r2SCAN meta-GGA run on LiRu2Sn (Fm-3m) finished: magnetic moment = 0.36 Bohr magnetons per atom
r²SCAN+U fit to orders run on Co2Cs3O5 (P2_1/m, no. 11), transition: Curie finished: MFA Curie temperature from a fit to different magnetic orderings = 1111 K, Weiss temperature θ from a fit to spin-configuration energies = -1237 K, magnon bandwidth from energy mapping = 140 meV